Computed values

[r2SCAN] Sn₂CdPbTe₄ [#10], uniaxial strain ∥ [001]: -2.4%: V/N = 31.6 Å³ per atom